Within LAK on r2SCAN geometries, a Ga atom (bonded to 4 O; 3.60 Å from the defect) at interstitial H (charge -1; as H on metal; nearest metals Zn at 1.7 Å, Zn at 1.8 Å, Zn at 2.9 Å, In at 3.0 Å and Ga at 3.6 Å) in low-density amorphous InGaZnO4 (5.24 g/cm³) (remark: such values missed their lab check; a learned potential made the glass; usually not the lowest form at this charge; includes a lasting rearrangement of the glass) is found to have a ⁷¹Ga QCC (C_Q) of 7.0 MHz.